* AlCl3F adsorbed on Al-terminated Al3Ta(110) precovered with 8.6 F per nm², 1.4 nm² cell: RPBE//rev-vdW-DF2 (remark: the same calculation in rev-vdW-DF2 missed its lab check on clean surfaces; the surface itself rearranges; an adsorbed state may be short-lived; it binds differently on the clean surface) adsorption energy difference from the bare surface (positive if weaker) 0.39 eV
* Ti(CH₃)Cl₃ on CH₃CH(CH₂)CH₃-covered, Al-terminated Al₃Ti(110) (CH₃CH(CH₂)CH₃ coverage 3.6 nm⁻²), lateral cell area: 1.4 nm²: rev-vdW-DF2 (remark: this method missed its lab check on clean surfaces; it binds differently on the clean surface) adsorption energy difference from the bare surface (positive if weaker) 1.69 eV
* SiCl₄ on CoSi(100), Co/Si-terminated, precovered with EtCp at 1.9 nm⁻², lateral cell area: 1.56 nm²: r²SCAN+rVV10//rev-vdW-DF2 (remark: the same calculation in rev-vdW-DF2 missed its lab check on clean surfaces; the slab's lower magnetic state isn't used; the clean surface's cell may differ in width) adsorption energy difference from the bare surface (positive if weaker) 0.14 eV
* CH3CH(CH3)OH adsorbed on Ru(0001) precovered with 1.3 hfac per nm², 1.59 nm² cell, hfac: hexafluoroacetylacetonate: optB88-vdW//rev-vdW-DF2 (remark: the same calculation in rev-vdW-DF2 missed its lab check on clean surfaces; the clean surface's cell may differ in width) adsorption energy difference from the bare surface (positive if weaker) -0.61 eV